{"compound": "HfIrRhSc", "space_group": "F-43m", "system": "nickel at the rhodium position, 1 out of 8", "method": "SOGGA", "mean density of states in a window of roughly ±0.4 eV centred on EF [states/eV per atom]": 0.631}
{"compound": "Cu3Ni2Pt", "space_group": "Cm", "system": "(010) slab, t_film = 7.8 Å", "method": "HSE06 hybrid DFT", "total magnetic moment per atom [μB per atom]": 0.3}
{"compound": "Ni3Sr2", "system": "(100)-oriented slab, roughly 8 Å in thickness, outermost Sr sites occupied by Ba", "method": "r2SCAN meta-GGA", "remark": "doubtful: the cell isn't fully relaxed", "total magnetic moment per atom [μB per atom]": 0.2}
{"compound": "chalcopyrite AgInSe2", "space_group": "I-42d", "system": "arsenic at the selenium position, 1 out of 20", "method": "HISS", "maximum local spin moment [μ_B]": 0.389}
{"compound": "Al3Ti", "space_group": "R-3m", "system": "neutral titanium-site vacancy, 36-site supercell", "method": "GGA-PBEsol", "mean density of states in a window of roughly ±0.4 eV centred on EF [states/eV per atom]": 0.562}
{"compound": "Ta4MoVC6", "space_group": "C2/m", "system": "(110) surface, 8.8 Å film", "method": "r2SCAN+rVV10", "remark": "doubtful: it includes the strain energy of another functional's geometry", "E_surf [J m⁻²]": 2.7}
{"compound": "Ga2V3", "space_group": "P4/mbm", "system": "(100) slab, t_film = 13.0 Å", "method": "r2SCAN meta-GGA", "E_surf [J m⁻²]": 2.6}
{"compound": "Ca2Pt3InGa4", "space_group": "P-4m2", "system": "neutral Pt vacancy (8-fold site), 30-atom cell", "method": "r2SCAN+SOC", "mean density of states in a window of roughly ±0.4 eV centred on EF [states/eV per atom]": 0.432}
{"compound": "Ge4Ir3La2Mg", "space_group": "P-4m2", "system": "indium at the magnesium position, 1 out of 4", "method": "rev-vdW-DF2", "remark": "doubtful: it includes the strain energy of another functional's geometry", "energy of substitution [eV]": 0.4}
{"compound": "BaV2O6", "space_group": "C222", "system": "S substituting for O (site 1 of 5), 1 in 18", "method": "GGA-PBEsol", "cell parameter a [Å]": 8.887, "lattice constant b [Å]": 13.24, "unit cell dimension c [Å]": 7.825, "⟨dNN⟩ (dopant site, 2-fold coordination) [Å]": 2.190, "change in cell volume per atom [%]": 9.672}
{"compound": "Co3Fe3Ni", "space_group": "R3m", "system": "(11-20) slab, t_film = 4.9 Å", "method": "GGA-PBEsol", "vacuum work function [eV]": 4.4}
{"compound": "La4Rh", "space_group": "I41/amd", "system": "neutral antisite lanthanum on the rhodium sublattice, 30-site supercell", "method": "GGA-PBEsol", "mean density of states in a window of roughly ±0.4 eV centred on EF [states/eV per atom]": 1.258}